[HSE06 on r2SCAN geometries] reduced-density amorphous InGaZnO4 (ρ = 5.24 g cm⁻³), O atom (bonded to 2 In and 1 Zn; to 2 In and 2 Zn without the defect; 3.72 Å from the defect) at an O vacancy holding two H (charge 0; as two H on metals; the missing O was bonded to 2 In and 2 Zn; nearest metals Zn at 2.1 Å, In at 2.2 Å, Zn at 2.6 Å, In at 3.2 Å and Ga at 3.4 Å) (remark: such values missed their lab check; a learned potential made the glass; includes a lasting rearrangement of the glass): ¹⁷O quadrupolar coupling constant C_Q = 5.41 MHz